Computed values

1. HfNCl on MoS2: r2SCAN+rVV10 with HSE06 band edges (remark: this method failed a lab check: barrier for holes) hole barrier from the lower sheet into the upper 1.225 eV
2. I4/mmm TiGa3(112) on C2/c BiO2(100): r2SCAN+rVV10 with HSE06 band edges (remark: this method failed a lab check: a barrier's change between two metals on one substrate) electron barrier 1.51 eV, hole barrier 0.80 eV
3. 2D heterostructure Mo<sub>0.5</sub>W<sub>0.5</sub>Te<sub>2</sub>/PtTeSe: r2SCAN+rVV10 binding energy 16.84 meV/Å², spacing 3.579 Å, interface dipole -0.331 eV
4. RhO<sub>2</sub>/AlN(0001): r2SCAN interface energy -4.94 J/m²
5. SnS on PtTeS: r2SCAN+rVV10 with HSE06 band edges (remark: unreliable, as it has next to no gap) electron barrier from the lower sheet into the upper 1.582 eV
6. Tm<sub>0.5</sub>Zn<sub>0.5</sub>O<sub>0.91</sub>N<sub>0.23</sub>/4H-SiC: r2SCAN (remark: a learned potential made the glass) insulator density 7.734 g/cm³, insulator's optical permittivity 4.471
7. rhombohedral LaAlO<sub>3</sub>(0001) with a hexagonal Hf(0001) overlayer: r2SCAN+rVV10 (remark: this method failed a lab check: work of separation) work of separation 2.23 J/m²
8. cubic BN(100)/HfO<sub>2</sub>(010) [Pbca] heterostructure: r2SCAN+rVV10 with HSE06 band edges valence offset (film less substrate) 3.14 eV, conduction offset (film less substrate) 2.92 eV
9. tetragonal BaMoO<sub>4</sub>(101) with a hexagonal Nd(0001) overlayer: r2SCAN+rVV10 (remark: this method failed a lab check: work of separation) work of separation 1.79 J/m²
10. ScNi<sub>2</sub>/AlAs(001): r2SCAN with HSE06 band edges (remark: this method failed its lab check) electron barrier 0.65 eV, hole barrier 1.34 eV
11. P6422 TaSi2(10-11) on I41/a NbO2(101): r2SCAN+rVV10 shortest distance across 1.75 Å, interface dipole 0.91 eV
12. Al<sub>2</sub>O<sub>3</sub> with a NiPd metal gate: r2SCAN with HSE06 band edges (remark: a learned potential made the glass; doubtful) hole barrier 3.58 eV